Simulation summary

compound	space group	case	theory	remark	result
Rh3Sn	Pm-3m	-	DFT-PBEsol	-	B<sub>0</sub> 232 GPa
HfSeTe	P1	-	rVV10	doubtful: it relaxed to a cell whose proportions differ from the given one's by over 8%	electronic density of states near the Fermi level (within about 0.4 eV) 0.218 states/eV per atom
NbWS3Se	-	Bi substituting for Se in a sheet, 1 in 6	DFT-PBEsol	doubtful	work function Φ 5.80 eV
Ba<sub>2</sub>RuZnN	#123	oxygen incorporated on the nitrogen sublattice, 1 of 6 replaced	SevenNet-l3i5 (machine-learned potential)	-	energy of substitution -2.33 eV